Computed values

indium gallium zinc oxide in R3m, Ag replacing In, ordered supercell, charge state 0, 2 unpaired spins, 1E+20 defects/cc, isotropic average by r2SCAN + T-matrix and Boltzmann transport (remark: this method missed its lab check; leaves out scattering by the defect's spin or reorientation; the change in the bonds probably reaches beyond the atoms calculated; the real, disordered material conducts heat much less well; probably a little high, from the phonon mesh) -> suppression of the phonon thermal conductivity at 300 K 4.8 %, Δ(1/κ) at 300 K 2.1 m K/kW